Ga–O cleavage reaction Ga(OH)2(H2O)–OSi(OH)3 + HF + H3O⁺ in water (gallium silicate cluster model), 3 extra explicit H2O, [preassociated etchant] = 1 M, via initial coordination of the entering group to the metal
functional: ωB97M-V/C-PCM//B3LYP-D4
remark: this method missed its lab check; the metal has fewer neighbors than in many solids, so may react far more easily than its film; the metal may hold too few waters; ωB97M-V's barriers on metals are below measured ones; forms with a further bridge, which can be much lower, were left out
Gibbs free energy of activation ΔG‡ at 25 °C for the greatest climb from the reactants or any previously reached minimum: 48.4 kJ/mol
log₁₀(k_TST/s⁻¹) per bond (25 °C, [preassociated etchant] = 1 M): 4.3

aqueous-phase HF attack cleaving the Si–O linkage of a SiF3-OB(OH)2 cluster representing borosilicate glass, extra explicit waters: 3, etchant: 1 M, mechanism: associative
functional: ωB97M-V/SMD//B3LYP-D4
remark: this method missed its lab check
Gibbs free energy of activation ΔG‡ at 25 °C for the greatest climb from the reactants or any previously reached minimum: 29.7 kJ/mol
log10 k (Eyring, per bond, k in s⁻¹, 25 °C, 1 M etchant): 7.6
Eyring log(k2/M⁻¹ s⁻¹) per bond at 25 °C and infinite dilution: 7.6

aqueous cleavage of the Si-C bond of Si(OH)3-C≡CH (a cluster model of a low-k film, as made or after a plasma) by acid hydrolysis with H3O⁺, extra explicit waters: 3, etchant: 1 M, mechanism: associative
functional: r²SCAN-D4/SMD//B3LYP-D4
remark: this method missed its lab check; probably too high, as the hydronium must stay beside the bond
Gibbs free energy of activation ΔG‡ at 25 °C for the greatest climb from the reactants or any previously reached minimum: 127.8 kJ/mol
log10 k (Eyring, per bond, k in s⁻¹, 25 °C, 1 M etchant): -9.6

neutral Ga–O bond hydrolysis in GaF2(H2O)–OGa(OH)2(H2O) (Ga2O3 cluster model) in water, hydrolysis in pure water, 3 additional explicit water molecules
functional: PBE0-D3(BJ)/SMD//B3LYP-D4
remark: this method missed its lab check; the metal has fewer neighbors than in many solids, so may react far more easily than its film; the metal may hold too few waters; ωB97M-V's barriers on metals are below measured ones; forms with a further bridge, which can be much lower, were left out
Gibbs free energy of activation ΔG‡ at 25 °C for the greatest climb from the reactants or any previously reached minimum: 32.2 kJ/mol
log10 of the Eyring rate constant per bond (s⁻¹) in pure water at 25 °C: 7.2

the aqueous oxidation of the Ge-Sn bond of GeH3-SnH3 (a cluster model of GeSn) by peracetic acid, 3 further explicit waters, etchant at 1 mol/L, one-step oxidation
functional: LC-ωPBE-D3(BJ)/SMD//B3LYP-D4
remark: this method missed its lab check; B3LYP-D4 and ωB97M-V disagree, so the saddle may be misplaced
Gibbs free energy of activation ΔG‡ at 25 °C for the greatest climb from the reactants or any previously reached minimum: 163.6 kJ/mol
log10 k (Eyring, per bond, k in s⁻¹, 25 °C, 1 M etchant): -15.9

acid attack by aqueous H3O⁺ on the silicon nitride model cluster Si(NH2)2F-NH2 with hydrolysis of its Si–N bond, 3 extra explicit H2O, [etchant] = 1 M, associative alternative to the lowest pathway found
functional: DLPNO-CCSD(T)/CBS//B3LYP-D4 plus ωB97M-V/SMD solvation
remark: this method missed its lab check; ωB97M-V's Si-N barriers are far below those from measured etch rates
Gibbs free energy of activation ΔG‡ at 25 °C for the greatest climb from the reactants or any previously reached minimum: 55.4 kJ/mol

aqueous oxidation of the Si-C bond of SiF3-CH3 (a cluster model of a low-k organosilicate) by HO2⁻, 1 M etchant, +3 explicit H2O, multi-step oxidation
functional: DLPNO-CCSD(T)/CBS//B3LYP-D4 plus ωB97M-V/SMD solvation
remark: this method missed its lab check; B3LYP-D4 and ωB97M-V disagree, so the saddle may be misplaced
largest free energy barrier at 25 °C measured from the reactants or any preceding on- or off-pathway minimum: 98.6 kJ/mol
log10 k (Eyring, per bond, k in s⁻¹, 25 °C, 1 M etchant): -4.5

the aqueous cleavage of the Si-C bond of SiF3-CH3 (a cluster model of a low-k organosilicate) by HF, 2 further explicit waters, etchant at 1 mol/L, associative path
functional: LC-ωPBE-D3(BJ)/SMD//B3LYP-D4
remark: this method missed its lab check
Gibbs free energy of activation ΔG‡ at 25 °C for the greatest climb from the reactants or any previously reached minimum: 144.6 kJ/mol
log10 k (Eyring, per bond, k in s⁻¹, 25 °C, 1 M etchant): -12.5